DFT results

| Compound | Space group | Functional | ρ_0λ along c [10⁻¹⁶ Ω m²] |
|---|---|---|---|
| NbVW | P4/nmm | r2SCAN | 12.82 |